orthorhombic MgThTe3 [Cmcm]; DFT-r2SCAN; volumetric mass density: 6.89 g cm⁻³; E_coh: 4.18 eV per atom